Formula, Space group, Case, Functional, Result
trigonal Ba3AlSb2O9, P-3m1, "N substitutional on O (next to 2 Sb), 1 in 18", DFT (PBEsol), average DOS within approximately ±0.4 eV of the Fermi level 0.041 states/eV per atom
monoclinic Ca2Fe2Ge2N, C2/m, -, DFT (r2SCAN), average DOS within approximately ±0.2 eV of the Fermi level 0.449 states/eV per atom